crystal & space group & case & functional & remark & result \\
\hline
Ru(0001) (clean surface) & - & inhibitor layer of thiophene (bound by thiophene → C4H4S*), slab cell with a surface area of 1.57 nm² & rev-vdW-DF2//r²SCAN+rVV10 & r2SCAN+rVV10 missed its lab check on layers' densities and losses; a denser layer of further products may form & ΔE_rxn per added molecule, 1.9 → 2.5 nm⁻² -2.32 eV \\
orthorhombic antipolar Hf0.5Zr0.5O2 (space group No. 61, Pbca) containing cerium on 6.25% of its cation sites & - & coherent with the (001) plane of the polar phase at +2% biaxial strain, in its own most stable orientation, one SQS supercell (Hf15Zr15Ce2O64) & LDA & not checked against measurements & film energy relative to the polar orthorhombic phase (Pca2_1) film -19.0 meV per formula unit \\
gas-phase dissociative electron attachment e⁻ + Se(vinyl)Cl → Se(vinyl)⁻ + Cl & - & - & B2GP-PLYP-D3(BJ)//ωB97X-D3(BJ) & not checked against measurements & 0 K thermochemical threshold energy 0.44 eV \\
gas-phase reaction IrCp(CO)(N2) → IrCp(N2) + CO & - & - & PBE0-D3(BJ) & not checked against measurements & bond dissociation energy at 298 K (as an enthalpy) 281.0 kJ mol⁻¹; reaction entropy change at 298 K, 1 bar 162 J/(mol K) \\
tungsten(VI) oxide & P21/c & substitutional arsenic impurity at the tungsten site (AsW), growth conditions chosen to minimise the dopant's formation energy, chemical potentials of -1.51 eV (As) and -5.96 eV (W) referenced to the elements & r²SCAN with HSE06 band edges & a lower state may be missing; not checked against measurements & defect formation energy ΔHD,q (q = +3, EF = EV) -0.11 eV \\
α-quartz silicon dioxide & - & carbon interstitial (C(i)) & G0W0 from r²SCAN + r²SCAN relaxation energies & a lower state may be missing; the host's gap may be too narrow; not converged with the cell's size; not checked against measurements & ε(2+/0) − Ev 3.83 eV; ε(0/-) − Ev 6.68 eV; ε(-/2-) − Ev 8.11 eV \\
InGaZnO4 (amorphous, quench rate = 270 K/ps) & - & Ga atom (bonded to 4 O at 1.78 to 1.90 Å), quenched structure 5, no defects & r²SCAN with semicore states & such values missed their lab check; a learned potential made the glass & NQCC C_Q for Ga-71 -23.2 MHz \\
dissociation of adsorbed HCl into adsorbed Cl and H on Mo(110) with 8.0 preadsorbed N atoms per nm² & - & lateral cell area: 1.12 nm² & harmonic transition-state theory on r²SCAN+rVV10//rev-vdW-DF2 & the same calculation in rev-vdW-DF2 missed its lab check on clean surfaces' barriers & common logarithm of the rate constant of the back reaction in s⁻¹ per site, at 300 °C and unit coverages -2.0 \\
bare (010) surface of NiSi (space group Pnma, b < a and b < c) & - & C atom (in C2H3O; bonded to O and C, and to Si and Ni of the surface) of reacted acetic acid (split into C2H3O (on Ni and Si) and OH (on Si)), areal coverage of 0.89 per square nanometer & r²SCAN on r²SCAN+rVV10 geometries & the thin slab distorts; the surface is metastable, as it has a lower form; other products may be lower & Q_Bader of C (ground state) -0.20 e; C Bader charge (core-hole state, incl. hole charge) -0.81 e; change in adsorbate Bader electron population from the ground state to the core-hole state (overestimates electron transfer) 0.96 \\
addition reaction OsO4 + HCl → OsO3(OH)Cl in the gas phase & - & - & PBE0-D3(BJ)//ωB97X-D3(BJ) & not checked against measurements & ΔH_rxn at 298 K 53.3 kJ mol⁻¹ \\
corundum (aluminum oxide) & - & carbon–vacancy defect pair (CO–VO), ground-state configuration along the migration path & HSE06 & a rival form or path lies close; not checked against measurements & min eig(Pij), elastic dipole tensor, q = -2, EF − E_VBM = 0 (positive for expansion) 4.9 eV; intermediate principal value of the elastic dipole tensor (positive = expansive) for charge state -2, Fermi level at the VBM 21.5 eV; largest principal value of the elastic dipole tensor in charge state -2 with the Fermi level at the VBM (positive for lattice expansion) 24.0 eV \\
Si3N4(0001) (β phase, NH2: 6.0 nm⁻², NH: 6.0 nm⁻²) & - & C atom (in C6H19HfN4; bonded to 3 H and C; one of 2 alike) of the adsorbed product of the step N-Hf(NEtMe)3* + N2H4 → N-Hf(NEtMe)2(NHNH2)* + HNEtMe (earlier: Hf(NEtMe)4 binds at N-H and loses NEtMe as HNEtMe), areal coverage of 0.67 per square nanometer & HSE06 ΔSCF on r²SCAN+rVV10 geometries & its lab check passed, but had no case like this; the product may have lower forms & C 1s core-electron binding energy (CEBE) from the adsorbate-free substrate's vacuum level on a scale anchored to one measured line 288.62 eV \\